Calculated properties

* RbBe2Br5 in C2: r2SCAN+rVV10 formation energy -1.4 eV per atom
* MoFeP2 in P63/mmc: r2SCAN meta-GGA formation energy -0.5 eV per atom
* W2CoRh in P4/mmm: r2SCAN meta-GGA formation energy 0.0 eV per atom
* BaTa2N4 in Cc: r2SCAN meta-GGA formation energy -1.3 eV per atom
* CaPd15Bi4 in P4/mmm: r2SCAN meta-GGA formation energy -0.3 eV per atom
* Pb2NiTeO6 in Fm-3m: r2SCAN+U formation energy -1.3 eV per atom
* Ag5Te6 in C2/m: r2SCAN+rVV10 formation energy 0.0 eV per atom
* ordered TaW0.5Mo1.5 in Cmmm: r2SCAN meta-GGA formation energy -0.2 eV per atom